Calculated properties

With optB86b-vdW, we obtain for an I-for-Se substitution (3-fold site) in a sheet of Bi2Sb2Se3Te3 (1/6 substitution) (remark: doubtful: it includes the strain energy of another functional's geometry) a substitution energy E_sub of -0.11 eV.
Calculations on the (110) surface of Sc3Rh2Ag (P4/mmm) (9.0 Å film) with r²SCAN yield a specific surface energy of 1.46 J m-2.
Calculations on neutral Mg on the Ca site in Ca3Mg2Au3 (P63/mcm, hexagonal) (calculated in a cell of 32 atoms) with GGA-PBEsol yield an average DOS within approximately ±0.4 eV of the Fermi level of 0.526 states/eV per atom.
With r²SCAN, we obtain for an I-for-S substitution (site 1 of 2) in Zn3S2Te (P3m1, trigonal) (with 12.5% iodine) a unit cell dimension a of 4.077 Å, a c-axis lattice parameter of 9.860 Å, an average distance from the impurity site to the 4 nearest atoms of 2.870 Å and a change in cell volume per atom of 5.476 %.
With GGA-PBEsol, we obtain for the (110) surface of BaZn2 (Imma) (8.4 Å film) an average DOS within approximately ±0.2 eV of the Fermi level of 0.765 states/eV per atom.
With r²SCAN, we obtain for a (110) film of ZrTaRu (about 11 Å thick, with Rh for the outermost Ru) a work function Φ of 4.05 eV.
With HSE, we obtain for Ca5Au2 (C2/c, monoclinic) (remark: doubtful: it includes the strain energy of another functional's geometry) a heat of formation of -0.51 eV atom⁻¹.
With r2SCAN-L, we obtain for Al13Ge2P10Sb5 (P1, triclinic) (two dopants in close proximity) a calculated widest band gap in the vicinity of the Fermi level of 0.605 eV and a calculated highest occupied to lowest unoccupied eigenvalue gap of 0.306 eV.
With HSE, we obtain for the (10-10) surface of Ti5Co (P63/mmc) (4.7 Å film) an average DOS within approximately ±0.2 eV of the Fermi level of 0.630 states/eV per atom.
Calculations on Bi substituting for Hf (next to 6 Te) in Hf2ZrSeTe5 (P3m1) (1 in 8) with r2SCAN+rVV10 yield an average DOS within approximately ±0.4 eV of the Fermi level of 0.227 states/eV per atom.
With HSE, we obtain for Sc2W2C3 (P-1, triclinic) an average DOS within approximately ±0.4 eV of the Fermi level of 0.252 states/eV per atom.
With MACE-MPA-0 (machine-learned potential), we obtain for ScRu2Ga2 (P4/mbm, tetragonal) (remark: doubtful: the cell is unstable against strain in DFT) a c44 of 86.97 GPa, a Poisson's ratio (Hill) of 0.322, a speed of sound (longitudinal, polycrystalline) of 5.542 km s⁻¹, a transverse elastic wave velocity in the polycrystal of 2.837 km s⁻¹ and a Debye temperature from elastic constants of 379.8 K.
With r²SCAN, we obtain for a neutral Co vacancy in MnCoPt6 (P4/mmm, tetragonal) (32-atom simulation cell, with respect to the elemental phases) (remark: not the ground state) an energy of formation of 1.07 eV.
Calculations on an As-for-Cu substitution in La2Cu2O5 (Pbam, orthorhombic) (1/8 substitution) with LDA yield an average DOS within approximately ±0.4 eV of the Fermi level of 0.207 states/eV per atom.
Calculations on a neutral S vacancy (site 2 of 5) in W3MoS5Te3 (Pm) (24-atom cell) with r2SCAN+rVV10 yield a mean radial shift ⟨Δr⟩ of the defect's first neighbours (negative if inward) of -0.004 Å and a largest displacement of a host atom of 0.069 Å.
With HSE, we obtain for a (010)-oriented surface of FeCo6Ga3 (P21/m, monoclinic) (thickness t = 6.0 Å) a work function Φ of 4.47 eV.
With SevenNet-l3i5 (machine-learned potential), we obtain for Zn2Cd2SSeTe2 (Amm2, orthorhombic) a B0 of 46 GPa.
With AM05, we obtain for a neutral Pt-on-Ag antisite in PtAgCuAl3 (Pmm2) (24-atom cell) an average DOS within approximately ±0.4 eV of the Fermi level of 0.393 states/eV per atom.
Calculations on a neutral native O interstitial in Y2ZnMnO6 (C2/m, monoclinic) (calculated in a cell of 40 atoms) with optB86b-vdW+U yield a net spin magnetisation per cell of 14 μ_B and a largest local magnetic moment (spin contribution) of 3.041 μ_B.
Calculations on a neutral Au-on-Ga antisite (5-fold site) in Sr2ScAu4Ga3 (P-4m2) (30-atom cell) with GGA-PBEsol yield an average DOS within approximately ±0.4 eV of the Fermi level of 0.543 states/eV per atom.
With PET-OMat-S (machine-learned potential), we obtain for a (111)-oriented surface of Ag3ZnIn8 (Pm-3m, cubic) (thickness t = 11.3 Å) a specific surface energy of 0.42 J m-2.
With HSE, we obtain for a (10-10)-oriented surface of ScIrSn (P-62m, hexagonal) (thickness t = 13.0 Å) an average DOS within approximately ±0.2 eV of the Fermi level of 0.496 states/eV per atom.
With GGA-PBEsol, we obtain for a neutral native Ca interstitial in CaMg2PAs (P3m1, trigonal) (30-atom simulation cell, with respect to the elemental phases) an energy of formation of 1.74 eV.
Calculations on a (11-20)-oriented surface of FePd3 (R-3m, rhombohedral) (thickness t = 4.1 Å) with HSE (remark: doubtful: it includes the strain energy of another functional's geometry) yield a specific surface energy of 1.51 J m-2.